[transition-state theory on r2SCAN+rVV10 with RPBE's prefactor] single In adatom at a close-packed step of fcc Co(100) (remark: this method missed its lab check on barriers; the program warned about an electronic state): single-path rate of adatom descent at the step via the hopping mechanism at 25 °C = 1.6e+06 s⁻¹, single-path rate of adatom descent at the step via the hopping mechanism at 100 °C = 2.7e+07 s⁻¹, single-path rate of adatom descent at the step via the hopping mechanism at 250 °C = 6.8e+08 s⁻¹, single-path rate of adatom descent at the step via the hopping mechanism at 400 °C = 4.1e+09 s⁻¹
[transition-state theory on RPBE with r2SCAN+rVV10's prefactor] isolated Ti adatom at the B-type step (triangular microfacet) on Al(111) (remark: the same calculation in r2SCAN+rVV10 missed its lab check on barriers; the adatom is metastable, as it's lower once it enters or rearranges the surface; functionals disagree on its spin): single-path rate of adatom descent at the step via the hopping mechanism at 25 °C = 270 s⁻¹, single-path rate of adatom descent at the step via the hopping mechanism at 100 °C = 28000 s⁻¹, single-path rate of adatom descent at the step via the hopping mechanism at 250 °C = 5.5e+06 s⁻¹, single-path rate of adatom descent at the step via the hopping mechanism at 400 °C = 1e+08 s⁻¹
[transition-state theory on PBEsol] isolated In adatom at the B-type step (triangular microfacet) on Pt(111) (remark: the same calculation in r2SCAN+rVV10 missed its lab check on barriers): single-path rate of adatom descent at the step via the hopping mechanism at 25 °C = 2.1e+08 s⁻¹, single-path rate of adatom descent at the step via the hopping mechanism at 100 °C = 1.2e+09 s⁻¹, single-path rate of adatom descent at the step via the hopping mechanism at 250 °C = 8.4e+09 s⁻¹, single-path rate of adatom descent at the step via the hopping mechanism at 400 °C = 2.5e+10 s⁻¹
[transition-state theory on RPBE with r2SCAN+rVV10's prefactor] single Pt adatom at a close-packed step of W(110) (remark: the same calculation in r2SCAN+rVV10 missed its lab check on barriers): single-path rate of adatom descent at the step via the hopping mechanism at 25 °C = 2900 s⁻¹, single-path rate of adatom descent at the step via the hopping mechanism at 100 °C = 140000 s⁻¹, single-path rate of adatom descent at the step via the hopping mechanism at 250 °C = 1.2e+07 s⁻¹, single-path rate of adatom descent at the step via the hopping mechanism at 400 °C = 1.4e+08 s⁻¹
[transition-state theory on RPBE with r2SCAN+rVV10's prefactor] isolated Mg adatom at the B-type step (triangular microfacet) on Cu(111) (remark: the same calculation in r2SCAN+rVV10 missed its lab check on barriers): single-path rate of adatom descent at the step via the hopping mechanism at 25 °C = 2.7e+06 s⁻¹, single-path rate of adatom descent at the step via the hopping mechanism at 100 °C = 4.3e+07 s⁻¹, single-path rate of adatom descent at the step via the hopping mechanism at 250 °C = 1e+09 s⁻¹, single-path rate of adatom descent at the step via the hopping mechanism at 400 °C = 5.7e+09 s⁻¹
[transition-state theory on PBEsol] single Sn adatom at a close-packed step of V(110) (remark: the same calculation in r2SCAN+rVV10 missed its lab check on barriers): single-path rate of adatom descent at the step via the hopping mechanism at 25 °C = 2.5e-05 s⁻¹, single-path rate of adatom descent at the step via the hopping mechanism at 100 °C = 0.065 s⁻¹, single-path rate of adatom descent at the step via the hopping mechanism at 250 °C = 500 s⁻¹, single-path rate of adatom descent at the step via the hopping mechanism at 400 °C = 72000 s⁻¹
[transition-state theory on PBEsol with r2SCAN+rVV10's prefactor] a single Co adatom at a close-packed step of Ir(100) (remark: the same calculation in r2SCAN+rVV10 missed its lab check on barriers): single-path rate of adatom descent at the step via the hopping mechanism at 25 °C = 1.9e-09 s⁻¹, single-path rate of adatom descent at the step via the hopping mechanism at 100 °C = 3.8e-05 s⁻¹, single-path rate of adatom descent at the step via the hopping mechanism at 250 °C = 3.0 s⁻¹, single-path rate of adatom descent at the step via the hopping mechanism at 400 °C = 1500 s⁻¹
[transition-state theory on RPBE with PBEsol's prefactor] a single Mo adatom at an A step (with a square microfacet) of Pd(111) (remark: the same calculation in r2SCAN+rVV10 missed its lab check on barriers; the adatom is metastable, as it's lower once it enters or rearranges the surface; functionals disagree on its spin; the slab's magnetism may be an artefact): single-path rate of adatom descent at the step via the hopping mechanism at 25 °C = 0.00013 s⁻¹, single-path rate of adatom descent at the step via the hopping mechanism at 100 °C = 0.28 s⁻¹, single-path rate of adatom descent at the step via the hopping mechanism at 250 °C = 1700 s⁻¹, single-path rate of adatom descent at the step via the hopping mechanism at 400 °C = 210000 s⁻¹
[transition-state theory on PBEsol] single Fe adatom at a close-packed step of Nb(110) (remark: the same calculation in r2SCAN+rVV10 missed its lab check on barriers; the adatom is metastable, as it's lower once it enters or rearranges the surface): single-path rate of adatom descent at the step via the hopping mechanism at 25 °C = 7.8e-09 s⁻¹, single-path rate of adatom descent at the step via the hopping mechanism at 100 °C = 0.00010 s⁻¹, single-path rate of adatom descent at the step via the hopping mechanism at 250 °C = 5.3 s⁻¹, single-path rate of adatom descent at the step via the hopping mechanism at 400 °C = 2200 s⁻¹
[transition-state theory on r2SCAN+rVV10 with PBEsol's prefactor] isolated Ni adatom at the B-type step (triangular microfacet) on Ru(0001) (remark: this method missed its lab check on barriers; the program warned about an electronic state; the slab's magnetism may be an artefact): single-path rate of adatom descent at the step via the hopping mechanism at 25 °C = 390 s⁻¹, single-path rate of adatom descent at the step via the hopping mechanism at 100 °C = 35000 s⁻¹, single-path rate of adatom descent at the step via the hopping mechanism at 250 °C = 6.1e+06 s⁻¹, single-path rate of adatom descent at the step via the hopping mechanism at 400 °C = 1e+08 s⁻¹
[transition-state theory on r2SCAN+rVV10] isolated Ti adatom at the A-type step (square microfacet) of Re(0001) (remark: this method missed its lab check on barriers): single-path rate of adatom descent at the step via the hopping mechanism at 25 °C = 5.3 s⁻¹, single-path rate of adatom descent at the step via the hopping mechanism at 100 °C = 1200 s⁻¹, single-path rate of adatom descent at the step via the hopping mechanism at 250 °C = 600000 s⁻¹, single-path rate of adatom descent at the step via the hopping mechanism at 400 °C = 1.9e+07 s⁻¹
[transition-state theory on RPBE with PBEsol's prefactor] a single Ru adatom at a B step (with a triangular microfacet) of Hf(0001) (remark: the same calculation in r2SCAN+rVV10 missed its lab check on barriers; the adatom is metastable, as it's lower once it enters or rearranges the surface; the program warned about an electronic state): single-path rate of adatom descent at the step via the hopping mechanism at 25 °C = 5.1e-18 s⁻¹, single-path rate of adatom descent at the step via the hopping mechanism at 100 °C = 4.7e-12 s⁻¹, single-path rate of adatom descent at the step via the hopping mechanism at 250 °C = 2.9e-05 s⁻¹, single-path rate of adatom descent at the step via the hopping mechanism at 400 °C = 0.17 s⁻¹